According to r2SCAN ΔSCF on r2SCAN+rVV10 geometries, a Sn atom (in C3H9Sn; bonded to 3 C, and to O of the surface) of the adsorbed product of the step O-H* + SnMe4 → O-SnMe3* + CH4 on hydroxylated wurtzite ZnO(0001) (5.6 bridging OH/nm²) (adsorbed at a surface density of 0.92 × 10¹⁴ per cm²) (remark: its lab check passed, but had no case like this; the slab has an unscreened polarization field; the slab's own field lowers the top's lines by roughly 0.2 eV against the substrate's; its calibration, in a metal, may not carry over; the product may have lower forms) has a core-level Sn 3d5/2 binding energy (from the vacuum level of the adsorbate-free surface, calibrated to one measured line) of 489.91 eV.